Relaxed structures from a DFT study of the reaction I* + H* → HI(g) (recombinative desorption) at neighbouring atoms of two dimers in one row (Ge-I and Sn-H) on otherwise clean Ge(001)-2×1

They can include metastable forms and reference structures, such as a clean host or a free molecule. Learned potentials proposed many of the starting structures, and made any amorphous part.

A slab (Ge111H33ISn), relaxed in r2SCAN+rVV10 with the first 64 atoms held:
146
Lattice="16.001 0 0 0 16.001 0 0 0 25" pbc="T T F"
H 2 0.829 6
H 6 0.829 6
H 10.001 0.829 6
H 14.001 0.829 6
H 2 3.171 6
H 6 3.171 6
H 10.001 3.171 6
H 14.001 3.171 6
H 2 4.829 6
H 6 4.829 6
H 10.001 4.829 6
H 14.001 4.829 6
H 2 7.171 6
H 6 7.171 6
H 10.001 7.171 6
H 14.001 7.171 6
H 2 8.83 6
H 6 8.83 6
H 10.001 8.83 6
H 14.001 8.83 6
H 2 11.172 6
H 6 11.172 6
H 10.001 11.172 6
H 14.001 11.172 6
H 2 12.83 6
H 6 12.83 6
H 10.001 12.83 6
H 14.001 12.83 6
H 2 15.172 6
H 6 15.172 6
H 10.001 15.172 6
H 14.001 15.172 6
Ge 2 2 7
Ge 6 2 7
Ge 10.001 2 7
Ge 14.001 2 7
Ge 2 6 7
Ge 6 6 7
Ge 10.001 6 7
Ge 14.001 6 7
Ge 2 10.001 7
Ge 6 10.001 7
Ge 10.001 10.001 7
Ge 14.001 10.001 7
Ge 2 14.001 7
Ge 6 14.001 7
Ge 10.001 14.001 7
Ge 14.001 14.001 7
Ge 0 2 8.414
Ge 4 2 8.414
Ge 8.001 2 8.414
Ge 12.001 2 8.414
Ge 0 6 8.414
Ge 4 6 8.414
Ge 8.001 6 8.414
Ge 12.001 6 8.414
Ge 0 10.001 8.414
Ge 4 10.001 8.414
Ge 8.001 10.001 8.414
Ge 12.001 10.001 8.414
Ge 0 14.001 8.414
Ge 4 14.001 8.414
Ge 8.001 14.001 8.414
Ge 12.001 14.001 8.414
Ge 4.016 -0.001 9.827
Ge 7.946 0 9.832
Ge 12.011 0.004 9.826
Ge 15.938 0.001 9.823
Ge 4.051 3.997 9.814
Ge 7.98 4.001 9.819
Ge 12.066 4 9.818
Ge 15.989 3.999 9.82
Ge 4.01 8 9.821
Ge 7.947 8.003 9.823
Ge 12.022 8 9.82
Ge 15.941 8.001 9.821
Ge 4.064 12.003 9.823
Ge 7.991 11.997 9.836
Ge 12.054 11.998 9.833
Ge 15.989 12.003 9.824
Ge 2.028 3.999 11.144
Ge 10.031 3.988 11.13
Ge 1.968 8.002 11.146
Ge 9.984 8.022 11.142
Ge 2.033 12.006 11.144
Ge 1.967 15.999 11.144
Ge 10.032 12.01 11.18
Ge 9.977 15.984 11.163
Ge 13.97 0 11.324
Ge 6.013 3.982 11.309
Ge 14.034 3.991 11.321
Ge 5.973 8.006 11.317
Ge 13.976 8.006 11.325
Ge 6.025 12.017 11.332
Ge 14.031 12.015 11.324
Ge 5.973 15.99 11.333
Ge 1.996 1.999 12.531
Ge 10.006 2.006 12.536
Ge 1.997 6 12.532
Ge 10.005 6.005 12.493
Ge 1.996 10.004 12.532
Ge 1.996 14.002 12.541
Ge 9.969 9.986 12.571
Ge 9.964 14.007 12.575
Ge 5.948 5.986 12.745
Ge 5.987 1.996 12.787
Ge 13.998 1.997 12.79
Ge 14.019 5.993 12.768
Ge 5.968 10.003 12.774
Ge 14.008 10.011 12.778
Ge 6.016 14.007 12.818
Ge 13.979 14.012 12.793
Ge 8.049 5.942 14.031
Ge 8.072 1.842 14.124
Ge 0.083 1.867 14.127
Ge 3.903 2.123 14.129
Ge 11.913 2.119 14.134
Ge 11.924 5.845 14.079
Ge 3.9 5.866 14.135
Ge 0.087 6.126 14.126
Ge 0.085 9.878 14.122
Ge 8.042 10.037 14.099
Ge 3.901 10.136 14.132
Ge 11.939 10.223 14.129
Ge 3.915 13.867 14.131
Ge 11.903 13.87 14.146
Ge 0.071 14.133 14.125
Ge 8.1 14.115 14.152
Ge 9.025 3.914 14.935
Ge 0.984 3.995 14.914
Ge 3.01 8.003 14.913
Ge 11.229 8.03 14.876
Ge 0.978 12.008 14.915
Ge 3.007 15.992 14.917
Ge 10.984 15.997 14.915
Ge 8.748 7.97 15.187
Sn 8.843 12.04 15.598
Ge 8.601 0.001 15.727
Ge 3.374 3.993 15.748
Ge 11.419 4.009 15.747
Ge 0.615 8.003 15.737
Ge 0.615 15.998 15.742
Ge 3.37 12.004 15.751
Ge 11.586 12.028 15.839
H 8.01 11.996 17.107
I 8.281 7.881 17.701

A slab (Ge111H35ISn), relaxed in r2SCAN+rVV10 with the first 64 atoms held:
148
Lattice="16.001 0 0 0 16.001 0 0 0 25" pbc="T T F"
H 2 0.829 6
H 6 0.829 6
H 10.001 0.829 6
H 14.001 0.829 6
H 2 3.171 6
H 6 3.171 6
H 10.001 3.171 6
H 14.001 3.171 6
H 2 4.829 6
H 6 4.829 6
H 10.001 4.829 6
H 14.001 4.829 6
H 2 7.171 6
H 6 7.171 6
H 10.001 7.171 6
H 14.001 7.171 6
H 2 8.83 6
H 6 8.83 6
H 10.001 8.83 6
H 14.001 8.83 6
H 2 11.172 6
H 6 11.172 6
H 10.001 11.172 6
H 14.001 11.172 6
H 2 12.83 6
H 6 12.83 6
H 10.001 12.83 6
H 14.001 12.83 6
H 2 15.172 6
H 6 15.172 6
H 10.001 15.172 6
H 14.001 15.172 6
Ge 2 2 7
Ge 6 2 7
Ge 10.001 2 7
Ge 14.001 2 7
Ge 2 6 7
Ge 6 6 7
Ge 10.001 6 7
Ge 14.001 6 7
Ge 2 10.001 7
Ge 6 10.001 7
Ge 10.001 10.001 7
Ge 14.001 10.001 7
Ge 2 14.001 7
Ge 6 14.001 7
Ge 10.001 14.001 7
Ge 14.001 14.001 7
Ge 0 2 8.414
Ge 4 2 8.414
Ge 8.001 2 8.414
Ge 12.001 2 8.414
Ge 0 6 8.414
Ge 4 6 8.414
Ge 8.001 6 8.414
Ge 12.001 6 8.414
Ge 0 10.001 8.414
Ge 4 10.001 8.414
Ge 8.001 10.001 8.414
Ge 12.001 10.001 8.414
Ge 0 14.001 8.414
Ge 4 14.001 8.414
Ge 8.001 14.001 8.414
Ge 12.001 14.001 8.414
Ge 4.056 0.004 9.818
Ge 7.992 0.004 9.826
Ge 12.056 0.002 9.827
Ge 15.983 0.001 9.826
Ge 4.015 4 9.825
Ge 7.939 3.999 9.825
Ge 12.015 3.995 9.82
Ge 15.943 3.999 9.82
Ge 4.057 7.998 9.821
Ge 7.984 8 9.823
Ge 12.046 8 9.825
Ge 15.986 8 9.825
Ge 4.016 12.001 9.827
Ge 7.954 12 9.825
Ge 12.02 12.001 9.822
Ge 15.941 12.002 9.823
Ge 2.029 0.001 11.143
Ge 1.969 4.001 11.145
Ge 9.975 3.996 11.142
Ge 2.03 8 11.148
Ge 1.97 12 11.147
Ge 9.985 11.995 11.149
Ge 10.017 8.011 11.156
Ge 10.029 15.987 11.162
Ge 6.023 0.014 11.313
Ge 5.97 4.006 11.33
Ge 13.975 3.992 11.319
Ge 6.022 7.989 11.32
Ge 14.019 8.002 11.319
Ge 5.983 12.001 11.324
Ge 13.976 12.008 11.328
Ge 14.025 15.997 11.331
Ge 1.999 2.001 12.533
Ge 10 1.999 12.55
Ge 2.001 5.999 12.538
Ge 9.971 5.992 12.511
Ge 1.998 10 12.539
Ge 9.999 10.009 12.533
Ge 1.999 14.003 12.534
Ge 10.038 13.987 12.535
Ge 5.993 2.006 12.789
Ge 14.006 2.001 12.79
Ge 6.006 5.997 12.801
Ge 14.018 5.994 12.768
Ge 5.978 9.992 12.771
Ge 14.007 9.997 12.778
Ge 5.978 14.019 12.763
Ge 13.989 14.007 12.8
Ge 3.909 1.876 14.13
Ge 11.926 1.86 14.146
Ge 0.089 2.127 14.13
Ge 8.068 2.188 14.148
Ge 0.087 5.869 14.132
Ge 8.113 5.859 14.103
Ge 11.911 6.013 14.066
Ge 3.916 6.135 14.133
Ge 3.911 9.867 14.136
Ge 8.08 9.974 14.059
Ge 11.902 10.006 14.075
Ge 0.082 10.128 14.129
Ge 0.082 13.87 14.124
Ge 3.911 14.138 14.13
Ge 8.079 14.056 14.057
Ge 11.896 14.095 14.127
Ge 9.042 0.11 14.916
Ge 10.955 3.949 14.949
Ge 3.012 4.007 14.918
Ge 0.983 8 14.918
Ge 3.018 12.003 14.912
Ge 0.985 15.996 14.914
Ge 8.725 7.937 15.239
Ge 11.229 8.003 15.328
Ge 11.435 12.03 15.369
Sn 8.775 12.012 15.554
Ge 3.376 0.006 15.746
Ge 0.619 3.997 15.746
Ge 0.625 12.002 15.739
Ge 11.419 15.981 15.739
Ge 8.569 4.039 15.769
Ge 3.377 7.999 15.757
H 11.731 7.97 16.779
H 12.082 11.991 16.764
H 8.116 12.059 17.138
I 7.836 8.01 17.641

A slab (Ge111H33ISn), relaxed in r2SCAN+rVV10 with the first 64 atoms held:
146
Lattice="16.001 0 0 0 16.001 0 0 0 25" pbc="T T F"
H 2 0.829 6
H 6 0.829 6
H 10.001 0.829 6
H 14.001 0.829 6
H 2 3.171 6
H 6 3.171 6
H 10.001 3.171 6
H 14.001 3.171 6
H 2 4.829 6
H 6 4.829 6
H 10.001 4.829 6
H 14.001 4.829 6
H 2 7.171 6
H 6 7.171 6
H 10.001 7.171 6
H 14.001 7.171 6
H 2 8.83 6
H 6 8.83 6
H 10.001 8.83 6
H 14.001 8.83 6
H 2 11.172 6
H 6 11.172 6
H 10.001 11.172 6
H 14.001 11.172 6
H 2 12.83 6
H 6 12.83 6
H 10.001 12.83 6
H 14.001 12.83 6
H 2 15.172 6
H 6 15.172 6
H 10.001 15.172 6
H 14.001 15.172 6
Ge 2 2 7
Ge 6 2 7
Ge 10.001 2 7
Ge 14.001 2 7
Ge 2 6 7
Ge 6 6 7
Ge 10.001 6 7
Ge 14.001 6 7
Ge 2 10.001 7
Ge 6 10.001 7
Ge 10.001 10.001 7
Ge 14.001 10.001 7
Ge 2 14.001 7
Ge 6 14.001 7
Ge 10.001 14.001 7
Ge 14.001 14.001 7
Ge 0 2 8.414
Ge 4 2 8.414
Ge 8.001 2 8.414
Ge 12.001 2 8.414
Ge 0 6 8.414
Ge 4 6 8.414
Ge 8.001 6 8.414
Ge 12.001 6 8.414
Ge 0 10.001 8.414
Ge 4 10.001 8.414
Ge 8.001 10.001 8.414
Ge 12.001 10.001 8.414
Ge 0 14.001 8.414
Ge 4 14.001 8.414
Ge 8.001 14.001 8.414
Ge 12.001 14.001 8.414
Ge 4.051 0.005 9.813
Ge 12.059 -0.001 9.824
Ge 15.988 0.004 9.819
Ge 4.011 4.002 9.826
Ge 7.939 4.001 9.829
Ge 12.013 3.994 9.824
Ge 15.936 4.002 9.825
Ge 4.059 7.997 9.817
Ge 7.995 8.004 9.834
Ge 12.058 8.002 9.828
Ge 15.992 7.998 9.822
Ge 4.015 12 9.826
Ge 7.947 12 9.826
Ge 12.023 12.001 9.821
Ge 15.942 12 9.822
Ge 7.986 15.998 9.826
Ge 2.027 0.004 11.142
Ge 1.964 4.005 11.147
Ge 9.974 3.994 11.149
Ge 2.034 7.998 11.145
Ge 1.97 11.998 11.147
Ge 9.986 11.981 11.144
Ge 10.039 7.994 11.175
Ge 10.031 15.989 11.156
Ge 6.013 0.023 11.307
Ge 14.033 0.014 11.318
Ge 5.967 4.014 11.332
Ge 13.967 4.005 11.329
Ge 6.019 7.984 11.317
Ge 14.035 7.988 11.316
Ge 5.978 11.998 11.329
Ge 13.975 11.998 11.327
Ge 1.994 2.001 12.534
Ge 9.999 1.984 12.547
Ge 1.999 6.003 12.543
Ge 9.975 5.979 12.544
Ge 1.996 9.998 12.538
Ge 1.995 14.003 12.527
Ge 9.997 13.969 12.532
Ge 9.974 10.017 12.562
Ge 5.985 2.012 12.786
Ge 13.995 2.007 12.789
Ge 6.008 6.004 12.81
Ge 13.979 6 12.796
Ge 5.961 9.981 12.768
Ge 14.005 9.983 12.771
Ge 5.95 14.028 12.75
Ge 14.019 14.016 12.764
Ge 3.903 1.881 14.129
Ge 11.91 1.905 14.136
Ge 0.079 2.136 14.129
Ge 8.059 2.215 14.137
Ge 0.072 5.874 14.126
Ge 8.111 5.897 14.117
Ge 3.916 6.141 14.14
Ge 11.892 6.154 14.139
Ge 11.933 9.804 14.12
Ge 3.903 9.862 14.141
Ge 8.045 9.896 14.074
Ge 0.079 10.121 14.121
Ge 0.087 13.877 14.121
Ge 3.896 14.141 14.131
Ge 8.036 14.09 14.054
Ge 11.942 14.171 14.098
Ge 0.98 0.008 14.914
Ge 9.009 0.137 14.919
Ge 3.008 4.014 14.917
Ge 10.98 4.033 14.914
Ge 0.982 7.995 14.918
Ge 3.011 12 14.909
Ge 11.308 11.99 14.944
Ge 8.83 7.925 15.292
Sn 8.684 11.999 15.491
Ge 3.371 0.011 15.747
Ge 11.397 0.02 15.742
Ge 0.615 4.006 15.741
Ge 8.597 4.055 15.748
Ge 0.615 11.999 15.73
Ge 3.375 8 15.768
Ge 11.367 7.991 15.801
H 8.302 12.082 17.16
I 7.563 8 17.544
